Compound  System  Method  Remark  Fundamental frequency in the Morse oscillator model [cm^-1]
(0001) surface of β-Si3N4 bearing 6.0 NH2 and 6.0 NH per square nanometer  band of the symmetric N-H stretch of hydrogen-bonded NH2 bonded to Hf and Si (one mode per cell) at the reacting site after the step N-H* + Hf(OMe)4 → N-Hf(OMe)3* + MeOH, cell area 1.5 nm²  r²SCAN+rVV10  such values missed their lab check in r2SCAN+rVV10; the product may have lower forms; rough for a hydrogen-bonded group  3236